Simulation summary

crystal  space group  method  result
PdRh4Sc5  #123  r2SCAN  spectral extent of optical hyperbolicity 0.00 eV; mean interband ε″ (800–2500 nm) 33
MnBaKO4  #62  HSE06  highest Mn on-site moment magnitude within atom-centered spheres 1.55 Bohr magnetons
In4SbTe3  #139  r2SCAN+rVV10  n(In 5s) per atom summed over filled states 1.4; In 5s-band center vs. EF (occupied states) -4.97 eV; n(In 5p) per atom summed over filled states 1.6; n(Sb 5s) per atom summed over filled states 1.6; Sb 5s-band center vs. EF (occupied states) -9.18 eV; n(Sb 5p) per atom summed over filled states 3.4
CrIn2Te4  #164  r2SCAN+rVV10  total magnetic moment per atom 0.56 μB per atom